Simulation summary

HSE06 gives Mg on Al's site next to Ti on Al's site in wurtzite AlN (space group P63mc) (charge +1, spin 1/2, about Cs symmetry, nucleus: Al with 4 N at 1.87 to 1.91 Å, 1.91 Å from the atom with the most spin) (remark: the isotropic part lacks core polarization) an a_iso(²⁷Al) of -27.0 MHz and a b(²⁷Al) = (A∥ − A_iso)/2 of 1.24 MHz.
DD-PBE0 on HSE06 geometries predicts that Rh on Al's site in alpha-Al2O3 (space group R-3c) (charge -3, spin 1/2, about C1 symmetry, nucleus: Al with 6 O at 1.77 to 2.04 Å, 3.02 Å from the atom with the most spin) (remark: this charge is never the stable one; the isotropic part lacks core polarization) has an a_iso(²⁷Al) of 5.94 MHz and a b(²⁷Al) = (A∥ − A_iso)/2 of 0.79 MHz.